Computed values

crystal & symmetry & case & functional & frequency at which the normalised accumulated lattice thermal conductivity reaches 50% [cm-1] & frequency at which the normalised accumulated lattice thermal conductivity reaches 90% [cm-1] \\
\hline
Nb$_3$SeI$_3$Br$_4$ & P3m1 & absolute temperature 300 K & r2SCAN+rVV10 & 31 & 71 \\
SrAlB$_3$O$_7$ & Cmme & absolute temperature 300 K & r2SCAN & 96 & 436 \\
SrTiSi$_2$O$_7$ & Cmcm & absolute temperature 600 K & r2SCAN & 111 & 498 \\
paratellurite (TeO$_2$) & - & absolute temperature 600 K & r2SCAN & 51 & 295 \\
Lu$_2$WO$_6$ & P2/c & absolute temperature 600 K & r2SCAN & 52 & 145 \\
Cu$_3$TaTeSe$_3$ & R3m & absolute temperature 300 K & r2SCAN & 31 & 57 \\
zircon-type TbAsO$_4$ & - & absolute temperature 300 K & r2SCAN & 65 & 161 \\
Nd$_2$SnS$_5$ & Pbam & absolute temperature 600 K & r2SCAN & 64 & 144 \\
Y$_2$GeTe$_4$ & C2/m & absolute temperature 300 K & r2SCAN+rVV10 & 29 & 109 \\
AuCrSe4 & P2/m & at 300 K & r2SCAN & 52 & 97 \\
Sr$_3$As$_2$ & Pnma & absolute temperature 600 K & r2SCAN+rVV10 & 42 & 115 \\
Cs$_2$Ge$_2$S$_5$ & C2/c & absolute temperature 300 K & r2SCAN+rVV10 & 19 & 53 \\
BiScTe$_3$ & R3m & absolute temperature 600 K & r2SCAN+rVV10 & 30 & 72 \\
CuIn2PSe2 & I-4m2 & at 600 K & r2SCAN+rVV10 & 28 & 75 \\
RbVF$_4$·2H$_2$O & C2/c & absolute temperature 300 K & r2SCAN+U & 50 & 324 \\
KTb$_2$CuS$_4$ & Cmcm & absolute temperature 600 K & r2SCAN & 44 & 91 \\
Cs$_2$LiVO$_4$ & Cmc2$_1$ & absolute temperature 300 K & r2SCAN & 33 & 142 \\
LaNiO2 & P4/mmm & at 600 K & r2SCAN+U & 97 & 414 \\
AgMg$_2$WO$_6$ & P1 & absolute temperature 300 K & r2SCAN & 52 & 129 \\
monoclinic Cs2Cr2USe6 (cesium chromium uranium selenide) & C2/m & temp. 300 K & r2SCAN+rVV10 & 30 & 102 \\
Cu$_3$Nb$_2$O$_8$ & P-1 & absolute temperature 300 K & r2SCAN & 53 & 234 \\
Cd$_2$Sn$_2$AsP$_3$ & C2 & absolute temperature 600 K & r2SCAN+rVV10 & 33 & 85 \\
scheelite-type AgTcO4 & I41/a & at 300 K & r2SCAN & 55 & 354 \\
MnF2 & Pbcn & at 300 K & r2SCAN+U & 65 & 215 \\